Crystal, Symmetry, Theory, Remark, Highest phonon wavenumber at q = 0 (without LO–TO splitting) [cm^-1]
YSc2N3, P21/m, PET-OMat-S (machine-learned potential), without LO-TO splitting, 611
Sc2Zr2Al3, P6/mmm, PET-MAD-S 1.6 (machine-learned potential), without LO-TO splitting, 377